formula; symmetry; theory; result
TlCuMn2Cl8; P-3, trigonal; HSE06 hybrid DFT; "max. abs. magnetic moment per Mn atom (within atomic spheres) 4.20 Bohr magnetons; max. abs. magnetic moment per Cu atom (within atomic spheres) 0.76 Bohr magnetons; max. abs. magnetic moment per Cl atom (within atomic spheres) 0.10 Bohr magnetons"
CoAuF5; C2/c, monoclinic; HSE06 hybrid DFT; max. abs. magnetic moment per Co atom (within atomic spheres) 2.61 Bohr magnetons
Ti4O7 (tetratitanium heptaoxide); C2/m, monoclinic; HSE06 hybrid DFT; max. abs. magnetic moment per Ti atom (within atomic spheres) 0.71 Bohr magnetons
Cs2IrO2Cl4; I4/mmm, tetragonal; HSE06 hybrid DFT; "max. abs. magnetic moment per Ir atom (within atomic spheres) 0.30 Bohr magnetons; max. abs. magnetic moment per O atom (within atomic spheres) 0.24 Bohr magnetons"
FeMoO4Cl; P4/nmm, tetragonal; HSE06 hybrid DFT; "max. abs. magnetic moment per Fe atom (within atomic spheres) 3.96 Bohr magnetons; max. abs. magnetic moment per Cl atom (within atomic spheres) 0.14 Bohr magnetons"
RbUV2O8; P-3m1; HSE06 hybrid DFT; max. abs. magnetic moment per U atom (within atomic spheres) 0.88 Bohr magnetons
K3FeTa2O9; P-3m1, trigonal; HSE06 hybrid DFT; "max. abs. magnetic moment per Fe atom (within atomic spheres) 4.07 Bohr magnetons; max. abs. magnetic moment per O atom (within atomic spheres) 0.38 Bohr magnetons"
LiTi2O4; C2/m, monoclinic; HSE06 hybrid DFT; max. abs. magnetic moment per Ti atom (within atomic spheres) 0.50 Bohr magnetons